Calculated properties

PrHo₃S₆ (P2₁/m, No. 11); DFT-r2SCAN; 11 component of the elastic stiffness tensor in Voigt notation 131 GPa; 12 component of the elastic stiffness tensor in Voigt notation 39.4 GPa; 13 component of the elastic stiffness tensor in Voigt notation 57.2 GPa; 22 component of the elastic stiffness tensor in Voigt notation 138 GPa; 23 component of the elastic stiffness tensor in Voigt notation 53.4 GPa; 33 component of the elastic stiffness tensor in Voigt notation 142 GPa
CuMnInTe₃ (Cm, No. 8); r2SCAN+rVV10; 11 component of the elastic stiffness tensor in Voigt notation 79.1 GPa; 12 component of the elastic stiffness tensor in Voigt notation 29.1 GPa; 13 component of the elastic stiffness tensor in Voigt notation 36.0 GPa; 22 component of the elastic stiffness tensor in Voigt notation 75.1 GPa; 23 component of the elastic stiffness tensor in Voigt notation 38.4 GPa; 33 component of the elastic stiffness tensor in Voigt notation 71.2 GPa